HF on NH₂-functionalized α-cristobalite SiO₂(101) (4.9 NH₂ per nm²), molecularly adsorbed at 0.61 per nm²
functional: rev-vdW-DF2//r2SCAN+rVV10
remark: not checked against measurements; the surface is metastable, as it has a lower form
electronic adsorption energy ΔE_ads, exothermic negative: -0.66 eV

Ru(EtCp)2 adsorbed on Al-terminated RuAl(100) precovered with 14.9 Al per nm², 1.61 nm² surface supercell
functional: optB88-vdW//rev-vdW-DF2
remark: the same calculation in rev-vdW-DF2 missed its lab check on clean surfaces; the layer is metastable
adsorbate binding energy (negative = attractive): -1.12 eV
change in E_ads with respect to the pristine surface (positive = less strongly bound): -0.24 eV

GaMe3 adsorbed on bare Ge(100), with buckled dimers (p(2×2)), molecularly adsorbed at 0.78 per nm²
functional: RPA+rSE@PBEsol//r2SCAN+rVV10
remark: not checked against measurements; distant slab atoms move, so it may depend on the cell's size; at best metastable, as a reacted form is lower in r2SCAN+rVV10
electronic adsorption energy ΔE_ads, exothermic negative: -0.54 eV

Cu(111) with adsorbed N₂O
functional: RPBE//rev-vdW-DF2
remark: the same calculation in rev-vdW-DF2 missed its lab check
adsorbate binding energy (negative = attractive): 0.10 eV
formation energy referenced to gas-phase NH₃, H₂O and H₂: 4.46 eV